DFT results

[r2SCAN with HSE06 band edges] rhombohedral CsSbF6 (cesium hexafluoroantimonate) (R-3), substitutional Mo on the Sb site, growth conditions most conducive to defect formation: formation energy with Fermi level in mid gap = -0.03 eV
[r2SCAN+rVV10 with HSE06 band edges] tetragonal ZrOTe (P4/nmm), substitutional Nb on the Zr site: zero phonon line (electron capture at charge +1) = 1.12 eV, relaxation energy (electron capture at charge +1) = 0.20 eV, mean phonon energy (electron capture at charge +1) = 47 meV, lower bound on the Huang Rhys factor (electron capture at charge +1) = 4.2, classical barrier to nonradiative capture (electron capture at charge +1) = 1.07 eV, emission peak if radiative (electron capture at charge +1) = 0.92 eV
[r2SCAN+rVV10 with HSE06 band edges] rhombohedral CdAlSbS (R3m), antisite Al on the Cd sublattice, growth conditions most conducive to defect formation: formation energy with Fermi level at valence band top (charge +1) = -0.17 eV, formation energy with Fermi level at valence band top (charge 0) = 0.85 eV
[r2SCAN with HSE06 band edges] monoclinic MgSiAsP (Cc), antisite Si on the Mg sublattice, growth conditions most conducive to defect formation: formation energy with Fermi level at valence band top (charge +2) = -0.57 eV, formation energy with Fermi level at valence band top (charge +1) = 0.65 eV, formation energy with Fermi level at valence band top (charge 0) = 2.18 eV, formation energy with Fermi level at valence band top (charge -1) = 4.31 eV, formation energy with Fermi level at valence band top (charge -2) = 6.77 eV
[r2SCAN] triclinic CuAuF5 (010) surface (P-1), terminated by a half layer of Au over F: moment within spheres of topmost atoms (Cu) = 0.75 μB
[r2SCAN] M'-type thulium tantalate (001) surface, terminated by a half layer of O over a half layer of O and O (remark: 4f levels left out): filled surface states above valence top = 0.26 eV, tensile surface stress averaged over directions = 2.1 N/m
[r2SCAN with HSE06 band edges] monoclinic AlVO4 (aluminum vanadate) (C2/m), vanadium self-interstitial (remark: further charges may be stable): unpaired electrons (charge +5) = 0.00, unpaired electrons (charge +4) = 1, unpaired electrons (charge +3) = 2, unpaired electrons (charge +2) = 3, unpaired electrons (charge +1) = 4, unpaired electrons (charge 0) = 3
[r2SCAN] tetragonal CoPd2Pt2 (103) surface (I4/mmm), terminated by a half layer of Co over Pt: work function = 5.01 eV